Crystal & Symmetry & Method & Remark & Most negative phonon frequency [cm-1] & Maximum phonon wavenumber [cm-1] & Highest zone-centre LO frequency [cm-1] \\
\hline
W2AgBaO8 & P-1 & r²SCAN & has imaginary modes & -18 & 933 & 933 \\